an isolated system of one neutral palladium atom and one neutral bismuth atom (lowest electronic state found, classical scattering, repulsive part of the potential, vs. center-of-mass energy) was studied in scalar-relativistic MP2 (remark: not checked against measurements), where its σ_MT(E = 100 eV) equals 5.76 Å² and its σ_MT(E = 300 eV) equals 3.83 Å².
Within scalar-relativistic LDA, an isolated system of one neutral titanium atom and one neutral niobium atom (lowest electronic state found, classical scattering, repulsive part of the potential, vs. center-of-mass energy) (remark: not checked against measurements) is found to have a σ_MT(E = 100 eV) of 3.66 Å², a σ_MT(E = 300 eV) of 2.37 Å², a σ_MT(E = 1000 eV) of 1.31 Å² and a σ_MT(E = 3000 eV) of 0.654 Å².
Within scalar-relativistic MP2, an isolated pair of neutral In and I atoms (lowest electronic state found, classical scattering by the repulsive part of the potential, by centre-of-mass energy) (remark: not checked against measurements) is found to have a σ_MT(E = 100 eV) of 5.64 Å² and a σ_MT(E = 300 eV) of 3.67 Å².
an isolated system of one neutral sodium atom and one neutral xenon atom (lowest electronic state found, classical scattering, repulsive part of the potential, vs. center-of-mass energy) was studied in scalar-relativistic LDA (remark: not checked against measurements; the basis may hold a barely bound electron too tightly), where its σ_MT(E = 3000 eV) equals 0.523 Å².
an isolated system of two neutral iron atoms (lowest electronic state found, classical scattering, repulsive part of the potential, vs. center-of-mass energy) was studied in scalar-relativistic CCSD(T) (remark: not checked against measurements; less sure, as one determinant describes the pair poorly), where its σ_MT(E = 100 eV) equals 2.91 Å², its σ_MT(E = 300 eV) equals 1.84 Å², its σ_MT(E = 1000 eV) equals 1.02 Å² and its σ_MT(E = 3000 eV) equals 0.541 Å².
Within scalar-relativistic LDA, an isolated system of one neutral barium atom and one neutral bismuth atom (lowest electronic state found, classical scattering, repulsive part of the potential, vs. center-of-mass energy) (remark: not checked against measurements) is found to have a σ_MT(E = 100 eV) of 6.66 Å², a σ_MT(E = 300 eV) of 4.21 Å², a σ_MT(E = 1000 eV) of 2.40 Å² and a σ_MT(E = 3000 eV) of 1.33 Å².
Within scalar-relativistic PBE0, an isolated system of one neutral titanium atom and one neutral antimony atom (lowest electronic state found, classical scattering, repulsive part of the potential, vs. center-of-mass energy) (remark: not checked against measurements) is found to have a σ_MT(E = 100 eV) of 4.67 Å², a σ_MT(E = 300 eV) of 2.82 Å², a σ_MT(E = 1000 eV) of 1.45 Å² and a σ_MT(E = 3000 eV) of 0.742 Å².
an isolated system of one neutral hafnium atom and one neutral rhenium atom (lowest electronic state found, classical scattering, repulsive part of the potential, vs. center-of-mass energy) was studied in scalar-relativistic ωB97M-V (remark: not checked against measurements), where its σ_MT(E = 100 eV) equals 4.94 Å², its σ_MT(E = 300 eV) equals 3.41 Å², its σ_MT(E = 1000 eV) equals 2.10 Å² and its σ_MT(E = 3000 eV) equals 1.25 Å².